Calculated properties

compound & symmetry & case & method & remark & formation energy [eV] \\
\hline
CaAlAs & No. 156 & $\mathrm{Va_{Al}}^{×}$ defect, supercell size: 27 atoms, reference: pure elements & LAK & doubtful: it includes the strain energy of another functional's geometry & 0.40 \\
LiRuGa$_4$ & No. 123 & $\mathrm{Va_{Ga}}^{×}$ defect, supercell size: 24 atoms, reference: pure elements & PBE & - & 1.26 \\
MgHg3ZnTe5 & Imm2 & neutral Zn-on-Hg antisite (site 3 of 3), 30-atom cell, from the pure elements & PBE+D3(BJ) & doubtful: it includes the strain energy of another functional's geometry & -0.63 \\
Ga$_4$Al$_2$N$_5$P & No. 156 & $\mathrm{Va_{Al}}^{×}$ defect (site 2 of 2), supercell size: 36 atoms, reference: pure elements & PBE & - & 6.36 \\